Calculated properties

- Y2CuInSe4 (space group Cmcm): r²SCAN+rVV10 minimum copper–selenium bond distance d_min 2.44 Å, minimum yttrium–selenium bond distance d_min 2.82 Å, minimum indium–selenium bond distance d_min 3.14 Å